{"formula": "Cu monomer at an A step, the kind with square microfacets, on Cu(111)", "xc": "r2SCAN+rVV10", "distance to the nearest Cu atom (at the step's foot) [Å]": 2.37, "Bader charge (at the step's foot) [e]": 0.01, "magnitude of its Hirshfeld spin moment (at the step's foot) [μB]": 0.00}